Calculated properties

formula & symmetry & method & magnetization M [μ_B/atom] \\
\hline
orthorhombic LaGe$_{3}$ & Cmcm & r²SCAN & 0.00 \\